Computed values

Within r2SCAN+rVV10, PtTeSe4 (space group C2/m) (remark: has imaginary modes; may be too low, without LO-TO splitting) is found to have an upper limit of the phonon spectrum of 224 cm-1.